Computed values

- Ti3Pd4In2 (P-3m1, No. 164): DFT (r2SCAN) volume 16.5 Å3/atom
- Pd7SnGe2(1 0 0) surface (I4/mmm, No. 139), 6.0-Å-thick slab: DFT (r2SCAN) nearest-neighbor distance averaged over all atoms 2.534 Å, separation of the film's two opposite outermost atomic planes 4.173 Å, closest atom–atom distance 2.464 Å
- SiTeS (C2, No. 5): r²SCAN+D3(BJ) Hill-averaged shear modulus GH 6.45 GPa, polycrystalline Young's modulus (Hill) 16.49 GPa, isotropic Poisson ratio (VRH) 0.280
- TiHf4NbC6 (P3m1, No. 156), O at the C position (site 1 of 6), substitution level 1/24: r²SCAN+SOC density of states within about 0.4 eV of the Fermi energy 0.188 states/eV per atom
- Zr4ZnIn (C2/m, No. 12): hybrid DFT (HSE06) (remark: doubtful: it includes the strain energy of another functional's geometry) ΔHf -0.21 eV per atom
- Co3Zn (P4/mmm), (110) surface, 8.9 Å film: LDA (VWN) (remark: doubtful: it includes the strain energy of another functional's geometry) E_surf 2.65 J/m²
- La2FeAlO6(1 0 0) surface (I4/m, No. 87), 8.1-Å-thick slab: HISS (remark: not the ground state) net magnetic moment μ 0.50 μ_B/atom
- Cs10AgAuO4Te2 (I4/mmm, No. 139): DFT (PBEsol) conduction-band effective mass 0.52 m_0
- Sr3RhIn3Sn2 (P31m), neutral Sn vacancy, 27-atom cell: hybrid DFT (HSE06) (remark: doubtful: the average over energy may be far from the value at the Fermi level itself, and can even change the other way) density of states within about 0.4 eV of the Fermi energy 0.458 states/eV per atom
- Ba8Rh3Ag (R-3m, No. 166), neutral Ba vacancy (next to 3 Rh), 24-atom supercell, referenced to the pure elements: optB88-vdW (remark: doubtful: it includes the strain energy of another functional's geometry) formation energy 3.17 eV
- TlInCl6 (C2, No. 5): BEEF-vdW ΔHf -1.01 eV per atom
- InGa2As2Sb (I-4m2), (100) surface, 6.3 Å film: hybrid DFT (HSE06) theoretical direct band gap 1.007 eV
- CuIn2Bi2 (C2/c, No. 15): optB88-vdW density of states within about 0.4 eV of the Fermi energy 0.408 states/eV per atom
- LaPt4Ni (P6/mmm, No. 191): DFT (r2SCAN) volume 17.7 Å3/atom
- NaBC (P-6m2, No. 187), Ge at the B position, substitution level 1/12: hybrid DFT (HSE06) (remark: doubtful: it includes the strain energy of another functional's geometry) substitution energy 2.99 eV
- FeIr2Rh(1 1 0) surface (Pmm2, No. 25), 4.3-Å-thick slab: LDA+SOC (remark: not the ground state) net magnetic moment μ 0.66 μ_B/atom